Compound & Symmetry & Method & net magnetization [Bohr magnetons per atom] \\
\hline
NaRuSn$_{4}$ & I4/mcm, no. 140 & r2SCAN & 0.0 \\